Simulation summary

r2SCAN predicts that ordered In0.75Ga0.25As0.25Sb0.75 (Pm, no. 6) has a wavenumber of the lowest-lying optical phonon at the Brillouin zone centre (negative if imaginary) of 32.67 cm⁻¹.